Relaxed structures from a DFT study of interstitial Ta at the ⟨100⟩ edge dislocation in Ta (Im-3m)

They can include metastable forms and reference structures, such as a clean host or a free molecule. Learned potentials proposed many of the starting structures, and made any amorphous part.

The defect in the dipole's cell (Ta409), relaxed in PBEsol with the first 202 atoms held:
409
Lattice="28.0768 0 0 0.112 27.8346 2.3206 0 0 9.2825" pbc="T T T"
Ta 1.74 1.215 2.318
Ta 12.309 1.242 2.318
Ta 5.327 1.472 2.318
Ta 8.729 1.502 2.318
Ta 14.313 3.249 2.318
Ta 27.883 3.274 2.318
Ta 3.347 3.497 2.319
Ta 10.697 3.538 2.317
Ta 7.019 3.828 2.317
Ta 16.106 5.436 2.319
Ta 19.435 5.353 2.319
Ta 22.764 5.365 2.319
Ta 26.097 5.458 2.318
Ta 1.37 5.593 2.318
Ta 12.763 5.572 2.317
Ta 4.778 5.749 2.321
Ta 9.258 5.774 2.313
Ta 17.836 7.697 2.318
Ta 21.106 7.659 2.319
Ta 24.381 7.711 2.319
Ta 14.589 7.81 2.318
Ta 27.636 7.831 2.318
Ta 2.739 8.019 2.319
Ta 11.427 8.005 2.315
Ta 5.71 8.284 2.317
Ta 8.484 8.375 2.315
Ta 19.503 10.005 2.319
Ta 22.727 10.01 2.32
Ta 16.317 10.117 2.317
Ta 25.921 10.127 2.32
Ta 0.963 10.323 2.319
Ta 13.211 10.316 2.317
Ta 4.005 10.595 2.318
Ta 10.188 10.617 2.316
Ta 7.082 10.804 2.316
Ta 2.404 12.882 2.318
Ta 11.787 12.89 2.317
Ta 5.515 13.109 2.318
Ta 8.672 13.114 2.316
Ta 3.933 15.4 2.317
Ta 10.266 15.406 2.318
Ta 7.101 15.495 2.317
Ta 5.497 17.825 2.317
Ta 8.721 17.83 2.318
Ta 7.118 20.176 2.318
Ta 5.461 22.47 2.318
Ta 8.789 22.482 2.318
Ta 7.131 24.783 2.318
Ta 5.442 27.041 2.318
Ta 8.841 27.06 2.318
Ta 3.553 1.359 4.638
Ta 10.469 1.425 4.638
Ta 7.043 1.525 4.638
Ta 1.551 3.376 4.639
Ta 12.562 3.352 4.638
Ta 5.207 3.688 4.639
Ta 8.789 3.801 4.638
Ta 21.1 5.344 4.639
Ta 17.769 5.387 4.64
Ta 24.431 5.407 4.639
Ta 14.436 5.5 4.639
Ta 27.765 5.52 4.638
Ta 11.097 5.629 4.637
Ta 3.053 5.663 4.64
Ta 6.778 5.936 4.645
Ta 16.206 7.748 4.639
Ta 19.47 7.666 4.639
Ta 22.744 7.674 4.64
Ta 26.014 7.767 4.639
Ta 1.161 7.909 4.639
Ta 12.992 7.902 4.637
Ta 4.266 8.111 4.638
Ta 9.918 8.076 4.635
Ta 7.119 8.6 4.637
Ta 17.903 10.046 4.639
Ta 21.115 9.994 4.641
Ta 24.33 10.056 4.641
Ta 14.75 10.207 4.638
Ta 27.495 10.216 4.64
Ta 2.487 10.444 4.639
Ta 11.692 10.442 4.636
Ta 5.509 10.768 4.638
Ta 8.679 10.779 4.637
Ta 0.867 12.76 4.639
Ta 13.315 12.758 4.638
Ta 3.943 13.016 4.638
Ta 10.246 13.026 4.637
Ta 7.096 13.143 4.637
Ta 5.514 15.464 4.637
Ta 8.687 15.472 4.638
Ta 3.894 17.779 4.637
Ta 7.109 17.841 4.638
Ta 10.322 17.789 4.639
Ta 5.48 20.161 4.638
Ta 8.754 20.169 4.639
Ta 7.124 22.491 4.639
Ta 5.441 24.76 4.639
Ta 8.823 24.775 4.639
Ta 3.726 26.98 4.638
Ta 10.546 27.007 4.639
Ta 7.143 27.07 4.639
Ta 1.74 1.215 6.959
Ta 12.309 1.242 6.959
Ta 5.327 1.472 6.959
Ta 8.729 1.501 6.959
Ta 14.313 3.249 6.96
Ta 27.883 3.274 6.959
Ta 3.347 3.497 6.96
Ta 10.697 3.538 6.958
Ta 7.019 3.828 6.959
Ta 16.106 5.436 6.96
Ta 19.435 5.353 6.96
Ta 22.764 5.365 6.96
Ta 26.097 5.458 6.959
Ta 1.37 5.593 6.959
Ta 12.763 5.572 6.958
Ta 4.778 5.749 6.962
Ta 9.258 5.774 6.954
Ta 17.836 7.697 6.96
Ta 21.106 7.659 6.961
Ta 24.381 7.711 6.96
Ta 14.589 7.81 6.959
Ta 27.636 7.831 6.959
Ta 2.739 8.019 6.96
Ta 11.427 8.005 6.956
Ta 5.71 8.284 6.958
Ta 8.484 8.375 6.956
Ta 19.503 10.005 6.96
Ta 22.727 10.01 6.962
Ta 16.317 10.117 6.959
Ta 25.921 10.127 6.961
Ta 0.963 10.323 6.96
Ta 13.211 10.316 6.958
Ta 4.005 10.595 6.959
Ta 10.188 10.617 6.957
Ta 7.082 10.804 6.958
Ta 2.404 12.882 6.959
Ta 11.787 12.89 6.958
Ta 5.515 13.109 6.959
Ta 8.672 13.114 6.957
Ta 3.933 15.4 6.958
Ta 10.266 15.406 6.959
Ta 7.101 15.495 6.958
Ta 5.497 17.825 6.958
Ta 8.721 17.83 6.959
Ta 7.118 20.176 6.959
Ta 5.461 22.47 6.96
Ta 8.789 22.482 6.959
Ta 7.131 24.783 6.959
Ta 5.442 27.041 6.959
Ta 8.841 27.06 6.96
Ta 3.553 1.359 9.279
Ta 10.469 1.425 9.279
Ta 7.043 1.525 9.279
Ta 1.551 3.376 9.28
Ta 12.562 3.352 9.279
Ta 5.206 3.688 9.28
Ta 8.789 3.801 9.279
Ta 21.1 5.343 9.28
Ta 17.769 5.387 9.281
Ta 24.431 5.407 9.279
Ta 14.436 5.5 9.28
Ta 27.765 5.52 9.279
Ta 11.097 5.629 9.277
Ta 3.053 5.663 9.281
Ta 6.778 5.936 9.285
Ta 16.206 7.748 9.28
Ta 19.47 7.666 9.28
Ta 22.744 7.674 9.281
Ta 26.014 7.767 9.28
Ta 1.161 7.909 9.28
Ta 12.992 7.902 9.277
Ta 4.266 8.111 9.279
Ta 9.918 8.076 9.276
Ta 7.119 8.6 9.277
Ta 17.903 10.046 9.279
Ta 21.115 9.994 9.281
Ta 24.33 10.056 9.282
Ta 14.75 10.207 9.279
Ta 27.495 10.216 9.28
Ta 2.487 10.444 9.28
Ta 11.692 10.442 9.277
Ta 5.509 10.768 9.279
Ta 8.679 10.779 9.277
Ta 0.867 12.76 9.28
Ta 13.315 12.758 9.279
Ta 3.943 13.016 9.279
Ta 10.246 13.026 9.278
Ta 7.096 13.143 9.278
Ta 5.514 15.464 9.278
Ta 8.687 15.472 9.279
Ta 3.894 17.779 9.278
Ta 7.109 17.841 9.278
Ta 10.322 17.789 9.28
Ta 5.48 20.161 9.279
Ta 8.754 20.169 9.28
Ta 7.125 22.491 9.279
Ta 5.441 24.76 9.28
Ta 8.823 24.775 9.28
Ta 3.726 26.98 9.279
Ta 10.546 27.007 9.279
Ta 7.143 27.07 9.279
Ta 18.765 22.037 1.97
Ta 22.573 19.472 2.245
Ta 23.627 22.098 2.238
Ta 21.189 24.115 2.178
Ta 19.395 0.748 2.318
Ta 22.779 0.753 2.318
Ta 15.958 0.919 2.318
Ta 26.223 0.938 2.318
Ta 21.093 3.041 2.318
Ta 17.722 3.104 2.318
Ta 24.469 3.119 2.319
Ta 21.126 12.34 2.322
Ta 17.959 12.423 2.319
Ta 24.295 12.434 2.32
Ta 14.851 12.631 2.319
Ta 27.404 12.639 2.321
Ta 19.556 14.711 2.32
Ta 22.714 14.725 2.318
Ta 16.437 14.93 2.324
Ta 25.825 14.951 2.321
Ta 0.82 15.189 2.322
Ta 13.37 15.187 2.322
Ta 21.142 17 2.331
Ta 18.025 17.191 2.315
Ta 24.233 17.23 2.307
Ta 14.997 17.498 2.331
Ta 27.268 17.509 2.325
Ta 2.31 17.698 2.322
Ta 11.897 17.706 2.326
Ta 19.663 19.4 2.292
Ta 16.729 19.811 2.333
Ta 25.541 19.817 2.333
Ta 0.618 19.995 2.324
Ta 13.601 20.007 2.334
Ta 3.854 20.117 2.318
Ta 10.376 20.133 2.322
Ta 26.92 22.243 2.305
Ta 15.392 22.256 2.338
Ta 2.157 22.374 2.319
Ta 12.094 22.398 2.324
Ta 17.43 24.344 2.333
Ta 24.971 24.383 2.346
Ta 0.389 24.573 2.314
Ta 13.881 24.598 2.324
Ta 3.769 24.718 2.317
Ta 10.5 24.738 2.32
Ta 19.447 26.356 2.322
Ta 22.936 26.356 2.335
Ta 15.887 26.62 2.331
Ta 26.509 26.636 2.328
Ta 1.999 26.893 2.317
Ta 12.265 26.928 2.32
Ta 21.113 21.709 3.294
Ta 21.088 0.75 4.634
Ta 17.686 0.841 4.629
Ta 24.488 0.85 4.625
Ta 14.155 1.072 4.635
Ta 28.018 1.088 4.634
Ta 19.411 3.06 4.634
Ta 22.779 3.069 4.63
Ta 16.026 3.17 4.635
Ta 26.16 3.187 4.634
Ta 19.537 12.357 4.64
Ta 22.714 12.365 4.641
Ta 16.397 12.519 4.639
Ta 25.858 12.529 4.64
Ta 21.135 14.683 4.641
Ta 17.985 14.805 4.641
Ta 24.282 14.822 4.641
Ta 14.909 15.072 4.639
Ta 27.353 15.083 4.64
Ta 2.367 15.305 4.639
Ta 11.826 15.308 4.639
Ta 19.549 17.051 4.642
Ta 22.733 17.066 4.641
Ta 16.546 17.402 4.641
Ta 25.713 17.433 4.639
Ta 0.73 17.611 4.639
Ta 13.47 17.614 4.64
Ta 21.154 19.233 4.642
Ta 18.371 19.828 4.644
Ta 15.228 19.928 4.64
Ta 23.89 19.904 4.644
Ta 27.085 19.919 4.641
Ta 2.234 20.057 4.639
Ta 11.997 20.075 4.639
Ta 17.128 22.235 4.64
Ta 25.292 22.234 4.639
Ta 0.503 22.303 4.639
Ta 13.76 22.326 4.639
Ta 3.808 22.426 4.639
Ta 10.442 22.449 4.639
Ta 19.509 23.914 4.639
Ta 22.818 23.867 4.64
Ta 15.616 24.474 4.638
Ta 26.796 24.488 4.639
Ta 2.087 24.649 4.64
Ta 12.186 24.675 4.638
Ta 21.18 26.228 4.638
Ta 17.754 26.386 4.639
Ta 24.642 26.384 4.639
Ta 0.247 26.78 4.638
Ta 14.044 26.793 4.638
Ta 21.113 21.71 5.981
Ta 14.998 17.499 6.95
Ta 25.542 19.815 6.95
Ta 13.601 20.007 6.946
Ta 15.392 22.256 6.942
Ta 17.43 24.344 6.946
Ta 24.97 24.383 6.93
Ta 22.934 26.356 6.942
Ta 15.888 26.62 6.946
Ta 26.509 26.636 6.949
Ta 19.394 0.798 6.959
Ta 22.781 0.807 6.959
Ta 15.944 0.943 6.96
Ta 26.24 0.965 6.959
Ta 17.724 3.11 6.959
Ta 21.097 3.059 6.96
Ta 24.462 3.125 6.959
Ta 21.127 12.341 6.961
Ta 17.959 12.423 6.96
Ta 24.294 12.434 6.961
Ta 14.851 12.631 6.957
Ta 27.404 12.639 6.959
Ta 19.555 14.713 6.962
Ta 22.714 14.726 6.963
Ta 16.437 14.93 6.956
Ta 25.824 14.951 6.959
Ta 0.82 15.188 6.957
Ta 13.37 15.188 6.956
Ta 21.141 17.002 6.955
Ta 18.026 17.193 6.967
Ta 24.231 17.232 6.974
Ta 27.268 17.508 6.954
Ta 2.31 17.698 6.954
Ta 11.896 17.707 6.953
Ta 19.667 19.405 6.998
Ta 22.567 19.476 7.043
Ta 16.73 19.811 6.95
Ta 0.619 19.995 6.955
Ta 3.855 20.118 6.958
Ta 10.377 20.133 6.956
Ta 23.628 22.096 7.039
Ta 26.92 22.242 6.975
Ta 2.157 22.375 6.959
Ta 12.094 22.397 6.954
Ta 0.389 24.573 6.964
Ta 13.882 24.598 6.953
Ta 3.769 24.718 6.96
Ta 10.501 24.738 6.958
Ta 19.445 26.355 6.956
Ta 2 26.893 6.96
Ta 12.265 26.928 6.956
Ta 21.188 24.114 7.099
Ta 18.763 22.038 7.308
Ta 17.686 0.841 9.289
Ta 21.089 0.75 9.286
Ta 24.488 0.85 9.294
Ta 14.155 1.072 9.285
Ta 28.017 1.088 9.284
Ta 19.41 3.06 9.285
Ta 22.78 3.069 9.289
Ta 16.027 3.17 9.283
Ta 26.159 3.187 9.285
Ta 19.54 12.36 9.282
Ta 22.714 12.368 9.282
Ta 16.395 12.511 9.28
Ta 25.859 12.524 9.281
Ta 21.134 14.682 9.282
Ta 17.983 14.792 9.282
Ta 24.281 14.818 9.281
Ta 14.905 15.058 9.281
Ta 27.361 15.067 9.28
Ta 2.37 15.305 9.28
Ta 11.825 15.309 9.28
Ta 19.555 17.058 9.284
Ta 22.704 17.088 9.283
Ta 16.493 17.337 9.281
Ta 25.762 17.369 9.281
Ta 0.749 17.605 9.28
Ta 13.446 17.606 9.28
Ta 21.051 19.313 9.288
Ta 18.148 19.659 9.285
Ta 24.056 19.717 9.283
Ta 15.138 19.884 9.282
Ta 27.119 19.905 9.281
Ta 2.234 20.06 9.28
Ta 11.991 20.077 9.28
Ta 21.599 21.963 9.275
Ta 16.907 22.171 9.282
Ta 25.291 22.179 9.281
Ta 0.509 22.318 9.28
Ta 13.726 22.334 9.281
Ta 3.805 22.426 9.28
Ta 10.445 22.448 9.28
Ta 19.274 24.166 9.28
Ta 23.182 24.211 9.28
Ta 15.588 24.528 9.28
Ta 26.738 24.495 9.279
Ta 2.081 24.656 9.28
Ta 12.183 24.68 9.28
Ta 21.202 26.345 9.28
Ta 17.679 26.477 9.28
Ta 24.718 26.515 9.28
Ta 0.227 26.779 9.279
Ta 14.048 26.798 9.279

The defect in the dipole's cell (Ta409), relaxed in PBEsol with the first 202 atoms held:
409
Lattice="28.0768 0 0 0.112 27.8346 2.3206 0 0 9.2825" pbc="T T T"
Ta 1.74 1.215 2.318
Ta 12.309 1.242 2.318
Ta 5.327 1.472 2.318
Ta 8.729 1.502 2.318
Ta 14.313 3.249 2.318
Ta 27.883 3.274 2.318
Ta 3.347 3.497 2.319
Ta 10.697 3.538 2.317
Ta 7.019 3.828 2.317
Ta 16.106 5.436 2.319
Ta 19.435 5.353 2.319
Ta 22.764 5.365 2.319
Ta 26.097 5.458 2.318
Ta 1.37 5.593 2.318
Ta 12.763 5.572 2.317
Ta 4.778 5.749 2.321
Ta 9.258 5.774 2.313
Ta 17.836 7.697 2.318
Ta 21.106 7.659 2.319
Ta 24.381 7.711 2.319
Ta 14.589 7.81 2.318
Ta 27.636 7.831 2.318
Ta 2.739 8.019 2.319
Ta 11.427 8.005 2.315
Ta 5.71 8.284 2.317
Ta 8.484 8.375 2.315
Ta 19.503 10.005 2.319
Ta 22.727 10.01 2.32
Ta 16.317 10.117 2.317
Ta 25.921 10.127 2.32
Ta 0.963 10.323 2.319
Ta 13.211 10.316 2.317
Ta 4.005 10.595 2.318
Ta 10.188 10.617 2.316
Ta 7.082 10.804 2.316
Ta 2.404 12.882 2.318
Ta 11.787 12.89 2.317
Ta 5.515 13.109 2.318
Ta 8.672 13.114 2.316
Ta 3.933 15.4 2.317
Ta 10.266 15.406 2.318
Ta 7.101 15.495 2.317
Ta 5.497 17.825 2.317
Ta 8.721 17.83 2.318
Ta 7.118 20.176 2.318
Ta 5.461 22.47 2.318
Ta 8.789 22.482 2.318
Ta 7.131 24.783 2.318
Ta 5.442 27.041 2.318
Ta 8.841 27.06 2.318
Ta 3.553 1.359 4.638
Ta 10.469 1.425 4.638
Ta 7.043 1.525 4.638
Ta 1.551 3.376 4.639
Ta 12.562 3.352 4.638
Ta 5.207 3.688 4.639
Ta 8.789 3.801 4.638
Ta 21.1 5.344 4.639
Ta 17.769 5.387 4.64
Ta 24.431 5.407 4.639
Ta 14.436 5.5 4.639
Ta 27.765 5.52 4.638
Ta 11.097 5.629 4.637
Ta 3.053 5.663 4.64
Ta 6.778 5.936 4.645
Ta 16.206 7.748 4.639
Ta 19.47 7.666 4.639
Ta 22.744 7.674 4.64
Ta 26.014 7.767 4.639
Ta 1.161 7.909 4.639
Ta 12.992 7.902 4.637
Ta 4.266 8.111 4.638
Ta 9.918 8.076 4.635
Ta 7.119 8.6 4.637
Ta 17.903 10.046 4.639
Ta 21.115 9.994 4.641
Ta 24.33 10.056 4.641
Ta 14.75 10.207 4.638
Ta 27.495 10.216 4.64
Ta 2.487 10.444 4.639
Ta 11.692 10.442 4.636
Ta 5.509 10.768 4.638
Ta 8.679 10.779 4.637
Ta 0.867 12.76 4.639
Ta 13.315 12.758 4.638
Ta 3.943 13.016 4.638
Ta 10.246 13.026 4.637
Ta 7.096 13.143 4.637
Ta 5.514 15.464 4.637
Ta 8.687 15.472 4.638
Ta 3.894 17.779 4.637
Ta 7.109 17.841 4.638
Ta 10.322 17.789 4.639
Ta 5.48 20.161 4.638
Ta 8.754 20.169 4.639
Ta 7.124 22.491 4.639
Ta 5.441 24.76 4.639
Ta 8.823 24.775 4.639
Ta 3.726 26.98 4.638
Ta 10.546 27.007 4.639
Ta 7.143 27.07 4.639
Ta 1.74 1.215 6.959
Ta 12.309 1.242 6.959
Ta 5.327 1.472 6.959
Ta 8.729 1.501 6.959
Ta 14.313 3.249 6.96
Ta 27.883 3.274 6.959
Ta 3.347 3.497 6.96
Ta 10.697 3.538 6.958
Ta 7.019 3.828 6.959
Ta 16.106 5.436 6.96
Ta 19.435 5.353 6.96
Ta 22.764 5.365 6.96
Ta 26.097 5.458 6.959
Ta 1.37 5.593 6.959
Ta 12.763 5.572 6.958
Ta 4.778 5.749 6.962
Ta 9.258 5.774 6.954
Ta 17.836 7.697 6.96
Ta 21.106 7.659 6.961
Ta 24.381 7.711 6.96
Ta 14.589 7.81 6.959
Ta 27.636 7.831 6.959
Ta 2.739 8.019 6.96
Ta 11.427 8.005 6.956
Ta 5.71 8.284 6.958
Ta 8.484 8.375 6.956
Ta 19.503 10.005 6.96
Ta 22.727 10.01 6.962
Ta 16.317 10.117 6.959
Ta 25.921 10.127 6.961
Ta 0.963 10.323 6.96
Ta 13.211 10.316 6.958
Ta 4.005 10.595 6.959
Ta 10.188 10.617 6.957
Ta 7.082 10.804 6.958
Ta 2.404 12.882 6.959
Ta 11.787 12.89 6.958
Ta 5.515 13.109 6.959
Ta 8.672 13.114 6.957
Ta 3.933 15.4 6.958
Ta 10.266 15.406 6.959
Ta 7.101 15.495 6.958
Ta 5.497 17.825 6.958
Ta 8.721 17.83 6.959
Ta 7.118 20.176 6.959
Ta 5.461 22.47 6.96
Ta 8.789 22.482 6.959
Ta 7.131 24.783 6.959
Ta 5.442 27.041 6.959
Ta 8.841 27.06 6.96
Ta 3.553 1.359 9.279
Ta 10.469 1.425 9.279
Ta 7.043 1.525 9.279
Ta 1.551 3.376 9.28
Ta 12.562 3.352 9.279
Ta 5.206 3.688 9.28
Ta 8.789 3.801 9.279
Ta 21.1 5.343 9.28
Ta 17.769 5.387 9.281
Ta 24.431 5.407 9.279
Ta 14.436 5.5 9.28
Ta 27.765 5.52 9.279
Ta 11.097 5.629 9.277
Ta 3.053 5.663 9.281
Ta 6.778 5.936 9.285
Ta 16.206 7.748 9.28
Ta 19.47 7.666 9.28
Ta 22.744 7.674 9.281
Ta 26.014 7.767 9.28
Ta 1.161 7.909 9.28
Ta 12.992 7.902 9.277
Ta 4.266 8.111 9.279
Ta 9.918 8.076 9.276
Ta 7.119 8.6 9.277
Ta 17.903 10.046 9.279
Ta 21.115 9.994 9.281
Ta 24.33 10.056 9.282
Ta 14.75 10.207 9.279
Ta 27.495 10.216 9.28
Ta 2.487 10.444 9.28
Ta 11.692 10.442 9.277
Ta 5.509 10.768 9.279
Ta 8.679 10.779 9.277
Ta 0.867 12.76 9.28
Ta 13.315 12.758 9.279
Ta 3.943 13.016 9.279
Ta 10.246 13.026 9.278
Ta 7.096 13.143 9.278
Ta 5.514 15.464 9.278
Ta 8.687 15.472 9.279
Ta 3.894 17.779 9.278
Ta 7.109 17.841 9.278
Ta 10.322 17.789 9.28
Ta 5.48 20.161 9.279
Ta 8.754 20.169 9.28
Ta 7.125 22.491 9.279
Ta 5.441 24.76 9.28
Ta 8.823 24.775 9.28
Ta 3.726 26.98 9.279
Ta 10.546 27.007 9.279
Ta 7.143 27.07 9.279
Ta 18.765 22.034 1.962
Ta 22.569 19.478 2.242
Ta 23.626 22.101 2.239
Ta 21.186 24.115 2.174
Ta 19.396 0.748 2.318
Ta 22.779 0.752 2.318
Ta 15.957 0.921 2.318
Ta 26.222 0.936 2.318
Ta 21.093 3.041 2.318
Ta 17.723 3.104 2.318
Ta 24.47 3.118 2.318
Ta 21.127 12.341 2.322
Ta 17.959 12.422 2.319
Ta 24.295 12.434 2.321
Ta 14.851 12.63 2.319
Ta 27.404 12.64 2.321
Ta 19.557 14.712 2.32
Ta 22.715 14.727 2.318
Ta 16.438 14.928 2.324
Ta 25.824 14.952 2.322
Ta 0.82 15.189 2.322
Ta 13.369 15.187 2.322
Ta 21.143 17.002 2.33
Ta 18.025 17.19 2.315
Ta 24.231 17.234 2.306
Ta 14.996 17.496 2.331
Ta 27.267 17.509 2.325
Ta 2.309 17.698 2.322
Ta 11.897 17.706 2.326
Ta 19.662 19.399 2.292
Ta 16.727 19.807 2.333
Ta 25.54 19.819 2.332
Ta 0.617 19.995 2.323
Ta 13.6 20.006 2.334
Ta 3.854 20.117 2.318
Ta 10.376 20.133 2.322
Ta 26.921 22.243 2.303
Ta 15.392 22.254 2.34
Ta 2.157 22.374 2.318
Ta 12.094 22.398 2.325
Ta 17.43 24.343 2.333
Ta 24.973 24.383 2.345
Ta 0.391 24.574 2.313
Ta 13.883 24.597 2.325
Ta 3.769 24.718 2.317
Ta 10.501 24.738 2.32
Ta 19.445 26.356 2.321
Ta 22.935 26.354 2.333
Ta 15.887 26.621 2.331
Ta 26.509 26.636 2.328
Ta 2 26.894 2.316
Ta 12.266 26.928 2.32
Ta 21.107 21.711 3.294
Ta 21.089 0.75 4.633
Ta 17.685 0.842 4.629
Ta 24.488 0.849 4.624
Ta 14.155 1.073 4.635
Ta 28.017 1.088 4.634
Ta 19.411 3.06 4.634
Ta 22.779 3.069 4.629
Ta 16.026 3.17 4.635
Ta 26.16 3.187 4.634
Ta 19.538 12.357 4.64
Ta 22.715 12.366 4.641
Ta 16.398 12.518 4.639
Ta 25.858 12.53 4.64
Ta 21.136 14.684 4.641
Ta 17.986 14.804 4.641
Ta 24.281 14.824 4.641
Ta 14.909 15.071 4.639
Ta 27.353 15.084 4.64
Ta 2.367 15.305 4.639
Ta 11.825 15.308 4.639
Ta 19.55 17.05 4.642
Ta 22.733 17.069 4.642
Ta 16.545 17.398 4.641
Ta 25.712 17.435 4.639
Ta 0.729 17.611 4.639
Ta 13.469 17.613 4.64
Ta 21.154 19.234 4.642
Ta 18.368 19.818 4.644
Ta 15.228 19.926 4.641
Ta 23.886 19.915 4.641
Ta 27.085 19.92 4.64
Ta 2.234 20.056 4.639
Ta 11.997 20.075 4.639
Ta 17.132 22.23 4.64
Ta 25.294 22.24 4.638
Ta 0.504 22.303 4.638
Ta 13.761 22.326 4.639
Ta 3.809 22.426 4.639
Ta 10.443 22.449 4.639
Ta 19.501 23.921 4.636
Ta 22.808 23.858 4.639
Ta 15.621 24.471 4.639
Ta 26.802 24.491 4.638
Ta 2.088 24.649 4.639
Ta 12.187 24.675 4.638
Ta 21.177 26.228 4.637
Ta 17.752 26.39 4.638
Ta 24.64 26.379 4.638
Ta 0.249 26.781 4.638
Ta 14.046 26.792 4.638
Ta 21.102 21.71 5.982
Ta 14.996 17.497 6.95
Ta 25.542 19.818 6.947
Ta 13.6 20.007 6.946
Ta 15.392 22.255 6.94
Ta 17.428 24.343 6.946
Ta 24.972 24.384 6.927
Ta 22.933 26.355 6.941
Ta 15.887 26.621 6.946
Ta 26.51 26.636 6.948
Ta 19.395 0.798 6.958
Ta 22.782 0.807 6.958
Ta 15.942 0.945 6.96
Ta 26.239 0.966 6.959
Ta 17.724 3.11 6.959
Ta 21.098 3.059 6.96
Ta 24.461 3.125 6.959
Ta 21.127 12.341 6.961
Ta 17.959 12.422 6.96
Ta 24.294 12.435 6.961
Ta 14.851 12.63 6.957
Ta 27.404 12.64 6.959
Ta 19.556 14.712 6.963
Ta 22.715 14.728 6.964
Ta 16.437 14.928 6.956
Ta 25.824 14.952 6.959
Ta 0.82 15.188 6.957
Ta 13.37 15.188 6.956
Ta 21.142 17.003 6.956
Ta 18.024 17.19 6.967
Ta 24.231 17.235 6.975
Ta 27.267 17.509 6.954
Ta 2.309 17.698 6.954
Ta 11.895 17.707 6.953
Ta 19.662 19.4 6.997
Ta 22.567 19.478 7.041
Ta 16.727 19.808 6.951
Ta 0.619 19.995 6.953
Ta 3.855 20.117 6.958
Ta 10.377 20.133 6.956
Ta 23.625 22.099 7.034
Ta 26.921 22.243 6.973
Ta 2.158 22.374 6.959
Ta 12.094 22.398 6.953
Ta 0.391 24.574 6.963
Ta 13.884 24.598 6.953
Ta 3.769 24.718 6.96
Ta 10.501 24.738 6.958
Ta 19.443 26.356 6.955
Ta 2 26.893 6.96
Ta 12.266 26.928 6.955
Ta 21.183 24.114 7.099
Ta 18.761 22.034 7.317
Ta 21.09 0.75 9.285
Ta 17.686 0.842 9.289
Ta 24.488 0.849 9.294
Ta 14.155 1.072 9.285
Ta 28.017 1.088 9.284
Ta 19.411 3.06 9.285
Ta 22.781 3.069 9.289
Ta 16.026 3.17 9.283
Ta 26.159 3.187 9.285
Ta 19.541 12.36 9.282
Ta 22.714 12.369 9.283
Ta 16.395 12.51 9.28
Ta 25.859 12.524 9.281
Ta 21.134 14.683 9.282
Ta 17.984 14.791 9.282
Ta 24.282 14.819 9.282
Ta 14.904 15.056 9.281
Ta 27.361 15.068 9.28
Ta 2.369 15.305 9.28
Ta 11.824 15.309 9.28
Ta 19.556 17.059 9.284
Ta 22.704 17.09 9.283
Ta 16.492 17.333 9.282
Ta 25.762 17.369 9.281
Ta 0.749 17.606 9.28
Ta 13.445 17.605 9.28
Ta 21.049 19.319 9.285
Ta 18.143 19.654 9.285
Ta 24.056 19.716 9.282
Ta 15.135 19.882 9.283
Ta 27.118 19.906 9.28
Ta 2.233 20.06 9.279
Ta 11.99 20.077 9.28
Ta 21.606 21.969 9.274
Ta 16.902 22.168 9.283
Ta 25.291 22.18 9.278
Ta 0.509 22.318 9.279
Ta 13.725 22.334 9.281
Ta 3.805 22.426 9.28
Ta 10.445 22.448 9.28
Ta 19.266 24.169 9.28
Ta 23.187 24.214 9.277
Ta 15.588 24.528 9.281
Ta 26.738 24.495 9.278
Ta 2.081 24.656 9.28
Ta 12.184 24.68 9.28
Ta 21.202 26.344 9.278
Ta 17.675 26.48 9.28
Ta 24.719 26.516 9.279
Ta 0.227 26.779 9.279
Ta 14.048 26.798 9.279
